First-principles data

ZnMoN₂ (P6₃/mmc, hexagonal) by HSE06+SOC => undoped conductivity σ along lattice vector a divided by scattering time τ at 600 K 0.00060 ×10¹⁸ per Ω m s, undoped conductivity σ along lattice vector a divided by scattering time τ at 900 K 0.025 ×10¹⁸ per Ω m s, c-axis electrical conductivity per relaxation time σ/τ of the undoped material at 600 K 0.00067 ×10¹⁸ per Ω m s, c-axis electrical conductivity per relaxation time σ/τ of the undoped material at 900 K 0.028 ×10¹⁸ per Ω m s
MgPt₃O₆ (Cmmm, orthorhombic) by r²SCAN+SOC (remark: The undoped crystal's own electrons and holes change the coefficient by 10 μV/K or more up to 10¹⁹ per cm³ at 600 K and up to 10²⁰ at 900 K, and the second set's often at heavier doping and lower temperature too. Those values hang on the gap, and on giving electrons and holes the same relaxation time. r2SCAN usually makes a gap too narrow. HSE06 gives these bands a gap of 1.21 eV) => undoped conductivity σ along lattice vector a divided by scattering time τ at 300 K 0.00017 ×10¹⁸ per Ω m s, undoped conductivity σ along lattice vector a divided by scattering time τ at 600 K 0.037 ×10¹⁸ per Ω m s, undoped conductivity σ along lattice vector a divided by scattering time τ at 900 K 0.24 ×10¹⁸ per Ω m s, undoped electrical conductivity over relaxation time along the b axis at 300 K 0.00016 ×10¹⁸ per Ω m s, undoped electrical conductivity over relaxation time along the b axis at 600 K 0.040 ×10¹⁸ per Ω m s, undoped electrical conductivity over relaxation time along the b axis at 900 K 0.27 ×10¹⁸ per Ω m s